DFT results

With PBEsol on HSE06 geometries, we obtain for Cu on Si's site in 3C-SiC (F-43m) (3C polytype, charge 0, spin 3/2, about Td symmetry, nucleus: Cu with 4 C at 2.01 Å, part of the defect and with the most spin) (remark: transition-metal guests' couplings missed their lab check; the orbital term is left out, and may be large) an anisotropic part (A∥ − A_iso)/2 of the ⁶³Cu hyperfine interaction of 0.00 MHz.
With DFT-HSE06, we obtain for the complex formed by a Li-for-Zn substitution and a Cu-for-Zn substitution in B4 ZnO (charge 0, spin 1, about Cs symmetry, nucleus: Cu with 4 O at 1.85 to 1.92 Å, part of the defect and with the most spin) (remark: transition-metal guests' couplings missed their lab check; the orbital term is left out, and may be large) an anisotropic part (A∥ − A_iso)/2 of the ⁶³Cu hyperfine interaction of -42.2 MHz.